Computed values

Crystal & Symmetry & Case & Method & Remark & Result \\
\hline
rock-salt MgO & - & Mg-site Re, q = -1, defect density 1×10²⁰ cm⁻³, RTA at 300 K, without phonon-carrier scattering & r2SCAN + T-matrix and Boltzmann transport & this method missed its lab check on dopants that give free carriers; the defect's scattering is probably a little low & phonon frequency (below which 50% of the heat is carried) 7.0 THz; phonon mean free path (below which 50% of the heat is carried) 16 nm \\
Sn_2 on β-Si$_3$N$_4$(10$\bar{1}$0) (4.5 NH$_2$ nm⁻² and 4.5 NH nm⁻²) & - & most stable structure located, not reacted with the substrate & HSE06+D3(BJ)//r2SCAN+rVV10 & the same calculation in r2SCAN+rVV10 missed its lab check; may include a change of the surface itself & binding energy per atom against isolated adatoms (positive if bound) 0.68 eV; energy to detach one atom as an isolated adatom 1.36 eV; binding energy per atom against free atoms (positive if bound) 2.21 eV \\
cubic Y$_2$O$_3$ & Ia$\bar{3}$, no. 206 & O-site F adjacent to Y-site Si, charge -2, on the Y site with 6 O at 2.25 to 2.33 Å, atom: Y with 1 F at 2.19 Å and 5 O at 2.19 to 2.41 Å, 2.2 Å from the defect & PBEsol ΔSCF on r2SCAN geometries & such values missed their lab check, which had only other elements; less sure, as charge may have moved towards the hole & core-level Y 3d binding-energy shift (relative to the same site in the perfect crystal) -0.65 eV; core-level Y 3d binding-energy shift (relative to the mean over Y's sites in the perfect crystal) -0.57 eV \\
amorphous In-Ga-Zn-O (In:Ga:Zn = 3:1:1) & - & O atom (bonded to 2 In, 1 Ga and 1 Zn; 3.41 Å from the defect) at interstitial H (charge -1; as H on metal; nearest metals In at 1.8 Å, In at 1.9 Å, In at 3.1 Å, In at 3.3 Å and Ga at 3.4 Å) & r2SCAN & not checked against measurements; a learned potential made the glass; usually not the lowest form at this charge; without the cell's charged background, about 0.2 eV higher per unit of positive charge; with the core hole its sign may differ & initial-state O 1s binding-energy shift (relative to its element's mean in the defect-free film) 0.36 eV; initial-state O 1s binding-energy shift (relative to the same atom without the defect) -0.07 eV \\
LaCl$_3$ (10$\bar{1}$0) & - & reaction La* + 3 Cl* + 2 CH3OH(g) → La vacancy + LaCl(OCH3)2(g) + 2 HCl(g) at a top La atom (originally bonded to 8 Cl), surface area of 1.96 nm² per cell & rev-vdW-DF2//r2SCAN+rVV10 & r2SCAN+rVV10 missed its lab check on which materials etch & overall reaction energy per atom removed 5.36 eV \\
initially clean, siloxane-terminated α-quartz SiO$_2$(0001) with 3.5 O/nm² replaced by Cl (2 Cl per O) & - & surface area of 1.44 nm² per cell & HSE06//r2SCAN+rVV10 & a rebuilt layer, which a real surface needn't reach & shift of the vacuum level from the unmodified surface (against the potential deep in the slab) -0.04 eV \\
amorphous In-Ga-Zn-O (In:Ga:Zn = 2:1:3) & - & O atom (bonded to 4 In; to 3 In without the defect; 3.20 Å from the defect) at an O vacancy (charge 0; the missing O was bonded to 3 In and 1 Zn; nearest metals In at 1.7 Å, Zn at 1.9 Å, In at 2.5 Å, In at 2.6 Å and In at 3.2 Å) & r2SCAN & such values missed their lab check; a learned potential made the glass; includes a lasting rearrangement of the glass & quadrupole coupling C_Q of ¹⁷O -2.36 MHz; field-gradient asymmetry η 0.86 \\
Al diffusion along the Σ7 (21-30)[0001] symmetric tilt grain boundary in hcp Ru & - & - & RPBE & the same calculation in r2SCAN missed its lab check & energy of the substitutional Al above the most stable state of Al there 0.00 eV; energy of the pair of substitutional Al and a vacancy on Ru sites above the most stable state of Al there 0.81 eV; energy of the Al interstitial or interstitialcy above the most stable state of Al there 1.35 eV \\
cubic InAs & F$\bar{4}$3m, no. 216 & In-site Pb, q = +1 & PBEsol & the host's gap nearly or wholly closes in this functional & on-site force constant of Pb (in any direction) 8.3 eV/Å² \\
AlNi & Pm$\bar{3}$m, no. 221 & Zr randomly substituted for Al, Al-site fraction 24%, overall site fraction 11.8/100 & PBEsol & - & density 6.52 g/cm³; volume change from the perfect crystal with as many sites (uncertain by 0.5 points or more) 10.0 % \\
zinc-blende InP & F$\bar{4}$3m, no. 216 & P-site Ge, net magnetization 1 μB (q = 0), 0 μB (q = -1) & r2SCAN & from an extrapolated curve; such values missed their lab check & relaxation energy (charge 0, from the geometry of charge -1) 0.07 eV; Huang Rhys factor (charge 0, from the geometry of charge -1) 4.3 \\
gaseous Ru(CO)2(tBu-dad) & - & name: dicarbonyl(1,4-di-tert-butyl-1,4-diazabutadiene)ruthenium & r2SCAN-D4//ωB97X-D3(BJ) & not checked against measurements; a ground state's spin is unsure & vertical ionization energy 6.04 eV; adiabatic ionization energy 5.92 eV; vertical electron affinity 1.63 eV; adiabatic electron affinity 1.84 eV \\